Calculated properties

amorphous SiO2 with 4.1 OH per nm², reaction O-H* + Hf(MeCp)2Me(OMe) → O-Hf(MeCp)2Me* + MeOH (Hf(MeCp)2Me(OMe) = methoxo(methyl)bis(methylcyclopentadienyl)hafnium) at a full inhibitor layer of acetic acid (bound by AcOH + OH* → C2H3O2* + H2O; 3.4 per nm²), less one molecule per cell,, 1.45 nm² cell, gas at 10 Pa | transition-state theory on optB88-vdW//r2SCAN+rVV10 (remark: not checked against measurements; one patch of a glass that a learned potential made; the slab has a lower form; with estimated vibrations) | log10 of the rate constant of the reaction from the adsorbed state in s⁻¹ (250 °C): 2.7
amorphous Si$_3$N$_4$ with surface densities of 4.3 NH$_2$ and 4.3 NH per nm², reaction N-H* + SiH3(NiPr2) → N-SiH2(NiPr2)* + H2 (SiH3(NiPr2) = (diisopropylamino)silane), lateral cell area 1.16 nm², under 10 Pa of gas | transition-state theory on rev-vdW-DF2//r2SCAN+rVV10 (remark: this method missed its lab check on sticking probabilities; a lower path may exist; its edge-sharing tetrahedra may be unusually reactive; one patch of a glass that a learned potential made; the slab has a lower form; with estimated vibrations) | log10 of the rate constant of the reaction from the adsorbed state in s⁻¹ (250 °C): -0.5
amorphous Al$_2$O$_3$ surface bearing 7.2 OH groups per nm², reaction APTES → C9H22NO3Si* + H* (by N-H scission; APTES = (3-aminopropyl)triethoxysilane), lateral cell area 1.11 nm², under 10 Pa of gas | transition-state theory on optB88-vdW//r2SCAN+rVV10 (remark: r2SCAN+rVV10 missed its lab check on sticking probabilities; crowded by its periodic images; one patch of a glass that a learned potential made; the slab has a lower form; with estimated vibrations) | log10 of the rate constant of the reaction from the adsorbed state in s⁻¹ (250 °C): -2.1